Computed values

Formula & Symmetry & Functional & Result \\
\hline
Ti$_4$TaCo$_5$ & P4/mmm & DFT (r2SCAN) & worst-axis resistivity scaling figure of merit ρ$_0$ × λ 18.8 ×10⁻¹⁶ Ω m²; transport spin polarisation 38 % \\
La$_2$Au$_4$ZnGe$_3$ & P$\bar{4}$m2 & DFT (r2SCAN) & worst-axis resistivity scaling figure of merit ρ$_0$ × λ 27.7 ×10⁻¹⁶ Ω m² \\
Ba$_2$Zn$_5$Ge & Cmcm & DFT (r2SCAN) & worst-axis resistivity scaling figure of merit ρ$_0$ × λ 40.9 ×10⁻¹⁶ Ω m² \\
Ca$_3$Ag$_3$SiP$_2$ & P$\bar{6}$2m & DFT (r2SCAN) & worst-axis resistivity scaling figure of merit ρ$_0$ × λ 52.5 ×10⁻¹⁶ Ω m² \\
Sc8Ge3Te4Se & R-3m & DFT (r2SCAN) & worst-axis resistivity scaling figure of merit ρ$_0$ × λ 32.7 ×10⁻¹⁶ Ω m² \\
Ta$_4$MnGe & P4/mcc & DFT (r2SCAN) & worst-axis resistivity scaling figure of merit ρ$_0$ × λ 32.9 ×10⁻¹⁶ Ω m² \\
CrTiSe$_4$ & P2/m & r²SCAN+rVV10 & worst-axis resistivity scaling figure of merit ρ$_0$ × λ 43.8 ×10⁻¹⁶ Ω m²; transport spin polarisation 7 % \\
Ca$_2$Ru$_3$Ir$_2$B$_4$ & Fmmm & DFT (r2SCAN) & worst-axis resistivity scaling figure of merit ρ$_0$ × λ 18.2 ×10⁻¹⁶ Ω m² \\